DFT results

Formula  Case  Method  Remark  Result
HCl on OCH$_3$-functionalized α-cristobalite SiO$_2$(101) (4.9 OCH$_3$ per nm²)  adsorbed as the whole molecule, 0.61 per square nanometre  HSE06-D3//r2SCAN+rVV10  not checked against measurements  ΔE$_{ads}$ (negative means binding) -0.36 eV
Co(CO)$_3$(NO) on the Si(100)-(2×1):Cl surface, one Cl on every dimer atom  adsorbed as the whole molecule, 0.85 per square nanometre  ωB97M-V//r2SCAN+rVV10  not checked against measurements  ΔE$_{ads}$ (negative means binding) -0.33 eV
Si(nPr)Cl3 adsorbed on Si0.5Ge0.5(100)-(2×1), with one H on each dimer atom  adsorbed as the whole molecule, 0.82 per square nanometre  rev-vdW-DF2//r2SCAN+rVV10  not checked against measurements; one random arrangement of the alloy  ΔE$_{ads}$ (negative means binding) -0.41 eV
SiH$_3$OH(ads) on Mo(110)  -  r2SCAN+rVV10//rev-vdW-DF2  the same calculation in rev-vdW-DF2 missed its lab check; some starts fell apart, so it may be short-lived  binding energy to the surface (negative if bound) -2.93 eV; ΔE$_f$ (vs. H$_2$O(g), SiH$_4$(g), H$_2$(g)) -3.61 eV
HF on the 0.5 ML threefold-O (2×1) precovered W(110) surface  adsorbed as the whole molecule, 0.88 per square nanometre  RPBE  not checked against measurements  ΔE$_{ads}$ (negative means binding) -0.14 eV
adsorbed O$_3$ on 4H-SiC(0001):H with every surface Si site bearing one H  adsorbed as the whole molecule, 1.02 per square nanometre  rev-vdW-DF2//r2SCAN+rVV10  not checked against measurements; at best metastable, as a reacted form is lower in r2SCAN+rVV10  ΔE$_{ads}$ (negative means binding) -0.16 eV
CF$_4$ adsorbed on the amorphous Al$_2$O$_3$ surface carrying 7.2 OH per square nanometre  adsorbed as the whole molecule, 0.90 per square nanometre  rev-vdW-DF2//r2SCAN+rVV10  not checked against measurements; one small patch, and a learned potential made the glass; the surface is metastable, as it has a lower form; a bond of the surface opens  ΔE$_{ads}$ (negative means binding) -0.26 eV
CO2 adsorbed on Ir(111) precovered with 5.8 O per nm²  1.03 nm² cell  optB88-vdW//rev-vdW-DF2  the same calculation in rev-vdW-DF2 missed its lab check on clean surfaces  binding energy to the surface (negative if bound) -0.31 eV; adsorption energy penalty vs. the clean surface (positive = weaker binding) -0.09 eV